DFT results

According to PBEsol, CaNi2P4 (Fddd) has a bulk modulus of 118 GPa. According to HSE06, hexagonal ZnPtHf (No. 189) has a bulk modulus of 164 GPa.